DFT results

We ran optB88-vdW//rev-vdW-DF2 on the reaction Ir(CH2CHCH2)(CO)3* → Ir(CH2CHCH)(CO)3* + H* on Ir(211) precovered with 7.7 NH per nm² (1.82 nm² cell) (remark: the same calculation in rev-vdW-DF2 missed its lab check on clean surfaces' barriers; the barrier may be far too high, as the path may not begin at the reactant's lowest pose; the barrier may be far too high, as the top wasn't joined to the reactant; no saddle, as the path falls straight to the products; further bonds break past the saddle) and found that its barrier along the proposed path, relative to the gas-phase reactant is -1.74 eV.

We ran optB88-vdW//rev-vdW-DF2 on the reaction Rh(C2H4)2(acac)* → Rh(C2H4)(acac)* + C2H4* on Rh(111) precovered with 7.6 CO per nm² (1.57 nm² cell, acac: acetylacetonate) (remark: the same calculation in rev-vdW-DF2 missed its lab check on clean surfaces' barriers; the barrier may be far too high, as the path may not begin at the reactant's lowest pose; a lower path may have been missed; any barrier to entering the layer is left out; no saddle was found on the path) and found that its barrier along the proposed path, relative to the gas-phase reactant is -1.21 eV.

We ran RPBE//rev-vdW-DF2 on the reaction O3* → O2* + O* on Ru(0001) precovered with 9.8 O per nm² (1.02 nm² cell) (remark: any barrier to entering the layer is left out; no saddle was found on the path) and found that its barrier along the proposed path, relative to the gas-phase reactant is -1.53 eV.

We ran optB88-vdW//rev-vdW-DF2 on the reaction NiCp(NO)* → Ni(cyclo[CCHCHCHCH])(NO)* + H* on Ni-terminated δ-Ni2Si(100) (axes b < a < c) precovered with 3.8 Cl per nm² (1.05 nm² cell) (remark: the same calculation in rev-vdW-DF2 missed its lab check on clean surfaces' barriers; the layer rearranges into a higher form than its reference, and a lower one may exist; no saddle was found on the path) and found that its barrier along the proposed path, relative to the gas-phase reactant is -1.04 eV and its E_max(covered) − E_max(clean) along the proposed path, each referenced to the gas is 0.62 eV.